Mo(110) (clean surface), full inhibitor layer of butanoic acid (bound by nPrCOOH → C4H7O* + O* + ½ H2), 1.54 nm² supercell, coverage of 3.9 molecules/nm²; r²SCAN+rVV10 (remark: the first product reacted further); electron work function: 3.97 eV
RhSi (Pnma), free-standing 0.62 nm diameter [001] nanowire, 14 atoms per repeat, as Rh7Si7; r²SCAN (remark: this method missed its lab check on elements' work functions); work function Φ: 4.44 eV
adlayer of RuCp on Ru(10-15), simulation cell of 1.69 nm² in the surface plane; rev-vdW-DF2; surface work function at 4.1 adsorbates/nm²: 3.65 eV; Δq_Bader per adsorbate (mean, negative for electron gain) at 4.1 nm⁻²: -0.11 e
Al-Sc compound Al3Sc (Pm-3m, #221), isolated 0.47 nm thick (111) slab, thickness of 2 atomic planes; r²SCAN (remark: this method missed its lab check on elements' work functions); work function Φ: 4.09 eV
SiH/C54-TiSi2(131) adlayer (Si/Ti-terminated substrate, axes a < b < c), simulation cell of 1.11 nm² in the surface plane; rev-vdW-DF2; surface work function at 8.1 adsorbates/nm²: 4.40 eV; Δq_Bader per adsorbate (mean, negative for electron gain) at 8.1 nm⁻²: -0.17 e; surface work function at 13.6 adsorbates/nm²: 4.61 eV; Δq_Bader per adsorbate (mean, negative for electron gain) at 13.6 nm⁻²: -0.14 e; surface work function at 16.3 adsorbates/nm²: 4.74 eV; Δq_Bader per adsorbate (mean, negative for electron gain) at 16.3 nm⁻²: -0.13 e
an adlayer of atomic I on N-terminated ε-TaN(10-11), 1.12 nm² cell; rev-vdW-DF2; surface work function at 3.6 adsorbates/nm²: 4.33 eV; Δq_Bader per adsorbate (mean, negative for electron gain) at 3.6 nm⁻²: -0.47 e; surface work function at 4.5 adsorbates/nm²: 4.66 eV; Δq_Bader per adsorbate (mean, negative for electron gain) at 4.5 nm⁻²: -0.44 e; surface work function at 5.4 adsorbates/nm²: 4.75 eV; Δq_Bader per adsorbate (mean, negative for electron gain) at 5.4 nm⁻²: -0.43 e
adlayer of EtCp on Al-terminated RuAl(100), simulation cell of 1.61 nm² in the surface plane; rev-vdW-DF2; surface work function at 5.6 adsorbates/nm²: 3.86 eV; Δq_Bader per adsorbate (mean, negative for electron gain) at 5.6 nm⁻²: -0.77 e
adlayer of MeCp on Hf/N-terminated HfN(100), simulation cell of 1.54 nm² in the surface plane; rev-vdW-DF2; surface work function at 0.6 adsorbates/nm²: 2.93 eV; Δq_Bader per adsorbate (mean, negative for electron gain) at 0.6 nm⁻²: -0.69 e; surface work function at 1.3 adsorbates/nm²: 2.87 eV; Δq_Bader per adsorbate (mean, negative for electron gain) at 1.3 nm⁻²: -0.70 e; surface work function at 1.9 adsorbates/nm²: 2.99 eV; Δq_Bader per adsorbate (mean, negative for electron gain) at 1.9 nm⁻²: -0.68 e